* F4 O1 W1 [I4]: r2SCAN+U+rVV10 D_calc 5.80 g cm⁻³, energy relative to competing phases -18 meV/atom; vs measured: F4 O1 W1 (monoclinic, C2/m): density 5.07 g/cm³
* Hf2 Mg1 N2 Se2 [R-3m]: GGA-PBE enthalpy of formation -1.48 eV atom⁻¹
* O3 Pb1 Ru1 [Imma]: r²SCAN D_calc 9.57 g cm⁻³, energy relative to competing phases 101 meV/atom, E_coh per atom 4.66 eV atom⁻¹, DOS at E_F 0.30 per eV per atom
* Ag3 F6 Ni1 [P2_1/c]: r2SCAN+U total magnetic moment per atom 0.10 μB per atom